CoAg2Cu3 (10-10) surface in P-3m1, 6.9 Å film by HSE06 => calculated energy gap 0.0 eV
W2Ta5Mo in P4/mmm by PBEsol+DMFT => calculated energy gap 0.0 eV